DFT results

crystal  space group  system  method  result
CoSi31  #146  two dopants in close proximity  r²SCAN  length of lattice vector a 18.76 Å; c 11.30 Å; closest separation of the Co atom pair 2.258 Å
Sb2AsS2  C2/m  In substituting for Sb (3-fold site), 1 in 12  HSE06+D3  length of lattice vector a 10.84 Å; b-axis lattice constant 3.969 Å; c 12.37 Å; mean distance between the dopant and its 3 nearest neighbours 2.573 Å; volume change per atom 0.747 %
LaAuAl  #44  -  r²SCAN  length of lattice vector a 4.649 Å; b-axis lattice constant 7.717 Å; c 7.917 Å; theoretical density 8.485 g/cm3; mean nearest-neighbour distance 2.855 Å; smallest interatomic separation 2.689 Å
Sr2CuO3  #71  niobium atom occupying a copper lattice site, 1 of 5 replaced  r²SCAN  length of lattice vector a 3.541 Å; b-axis lattice constant 3.960 Å; c 12.78 Å; mean distance between the dopant and its 4 nearest neighbours 1.950 Å; volume change per atom 3.186 %